Task: estimate the r2SCAN+rVV10 result for CoO(OH)·H₂O (Cm).
Answer: formation energy -1.15 eV/atom
Experiment gives Co(OH)3 (phase not stated) a formation enthalpy of -739 kJ/mol (298 K).

Task: estimate the r2SCAN+rVV10 result for F₂Ga₂O₁₀S₃ (Cm).
Answer: formation energy -1.72 eV/atom

Task: estimate the r²SCAN result for F₂La₄O₆ (Cmm2).
Answer: formation energy -3.55 eV/atom

Task: estimate the r2SCAN+rVV10 result for Cl₆HgZn₂ (C2/m).
Answer: formation energy -1.18 eV/atom

Q: What does r²SCAN give for BH₆InK₂ (P2₁/c)?
A: The formation energy is -0.34 eV/atom.

Task: estimate the r2SCAN0 result for CaLiO₄P (P31c).
Answer: formation energy -2.98 eV/atom

Q: What does GGA-PBE give for Cs₂HgS₄Sn (Fddd)?
A: The formation energy is -0.76 eV/atom.

Q: What does r²SCAN give for AgBi2CuSe4 (Imma)?
A: The formation energy is -0.25 eV/atom.

Task: estimate the r2SCAN+U result for CsF₄V (P4/mbm).
Answer: formation energy -3.22 eV/atom

Task: estimate the r²SCAN result for Li₂O₅V₂ (C2/m).
Answer: formation energy -2.53 eV/atom

Task: estimate the r²SCAN result for In₃Ni (P4/nmm) (nonmagnetic calculation).
Answer: formation energy -0.13 eV/atom

Q: What does r²SCAN give for C₂MnTb (Amm2)?
A: The formation energy is -0.37 eV/atom.